{"compound": "monoclinic Sr2Ni2As2N", "space_group": "C2/m, no. 12", "method": "DFT-PBEsol", "ΘD (elastic) [K]": 303.8}
{"compound": "monoclinic Sc5GeSe5", "space_group": "C2/m, no. 12", "method": "DFT-PBEsol", "ΘD (elastic) [K]": 376.8}
{"compound": "orthorhombic BaAg2InSn", "space_group": "Imm2, no. 44", "method": "DFT-PBEsol", "ΘD (elastic) [K]": 177.5}
{"compound": "monoclinic Ag2Ga2SO3", "space_group": "C2, no. 5", "method": "SevenNet-l3i5 (machine-learned potential)", "ΘD (elastic) [K]": 238.2}
{"compound": "orthorhombic Sc3C", "space_group": "Immm, no. 71", "method": "DFT-PBEsol", "remark": "doubtful: it relaxed to a cell whose proportions differ from the given one's by over 8%", "ΘD (elastic) [K]": 492.0}
{"compound": "monoclinic Co2PtAl3", "space_group": "P2/m, no. 10", "method": "DFT-r2SCAN", "ΘD (elastic) [K]": 497.1}
{"compound": "orthorhombic ordered CsCuS0.5Se0.5", "space_group": "Amm2, no. 38", "method": "DFT-PBEsol", "ΘD (elastic) [K]": 130.5}
{"compound": "tetragonal TaRuCo2", "space_group": "I4/mmm, no. 139", "method": "DFT-PBEsol", "ΘD (elastic) [K]": 472.8}